cubic diamond (carbon), Be_{C}–Be_{C} pair, in its lowest form at each charge / r²SCAN / defect relaxation volume for q = 0 6.3 Å3 / dE_f/dε for biaxial strain in the (001) plane, tension positive, q = 0 -316 meV/% / dE_f/dε for uniaxial stress ∥ [110] (ε > 0 in tension, q = 0, min. over orientations) -236 meV/% / strain derivative of the defect formation energy for uniaxial stress along [110] (tensile strain positive), charge state 0, maximum over defect orientations -76 meV/%
clean (10-10)-oriented AlN surface, surface Al atom (bonded to 3 N, and to N of the adsorbate; 0.2 Å above the adsorbate-free surface's top heavy atom) beside the adsorbed product of the step SiH3(NiPr2) → SiH3* + NiPr2*, coverage 1.08 per nm² / PBEsol ΔSCF on r2SCAN+rVV10 geometries (remark: its lab check passed, but had no case like this; its calibration, in a metal, may not carry over; the product may have lower forms) / Al 2p3/2 core-level binding energy (CLBE, from the surface's pre-adsorption vacuum level, aligned to one measured peak) 78.14 eV
hydroxylated m-HfO2(-111) slab with 2.3 singly coordinated and 2.3 bridge-bonded OH groups per nm² of surface, surface O atom (bonded to 2 Hf, and to C of the adsorbate; 0.9 Å below the adsorbate-free surface's top heavy atom) beside intact adsorbed CF2, coverage 0.76 per nm² / HSE06 ΔSCF on r2SCAN+rVV10 geometries (remark: its lab check passed, but had no case like this; at best metastable, as a reacted form is lower; a bond of the surface opens) / O 1s core-level binding energy (CLBE, from the surface's pre-adsorption vacuum level, aligned to one measured peak) 536.88 eV / EB(O 1s) − EB(substrate O 1s) 1.68 eV
boron monoarsenide (BAs) (space group F-43m, cubic), Ge on B's site at the B core of the 90° Shockley partial, Burgers vector 1/6⟨112⟩, line along ⟨110⟩, glide plane (111), core structure: glide set, with the double-period reconstruction, one defect per 13.5 Å of line / r²SCAN / nearest-neighbour distance of Ge in the bulk, charge state +1 2.32 angstrom / q_Löwdin(Ge), bulk, defect charge +1 0.14 e